When CaLaBi intermetallic (I4/mmm) is calculated with r2SCAN+rVV10, the CIELAB lightness L* is 66, the color coordinate a* is -4, the CIELAB b* is -4 and the chroma C* is 6. We ran DFT-r2SCAN on Li$_4$NH (lithium nitride hydride) (I4$_1$/a) and found that its m$_e$* is 0.53 m0. When CuTeSe2 (Cm) is calculated with DFT-HSE06, the calculated band-gap energy (incl. SOC) is 0.00 eV. We ran r2SCAN+U on the calcium cobalt zirconium oxide Ca$_2$CoZrO$_6$ (P2$_1$/c) and found that its E$_{form}$ is -2.77 eV per atom.